| Crystal | Case | Method | Remark | ΔBE(Hf 4f7/2) vs. the substrate peak [eV] |
|---|---|---|---|---|
| hydroxylated monoclinic HfO2(-111), with 2.3 terminal OH and 2.3 bridging OH per nm² | surface Hf atom (bonded to 6 O, and to Cl of the adsorbate; 1.9 Å below the adsorbate-free surface's top heavy atom; one of 2 alike) beside intact adsorbed WCl6, coverage 0.76 per nm² | HSE06 ΔSCF on r2SCAN+rVV10 geometries | its lab check passed, but had no case like this; at best metastable, as a reacted form is lower; a bond of the surface opens; less sure for a transition metal in a compound | 0.12 |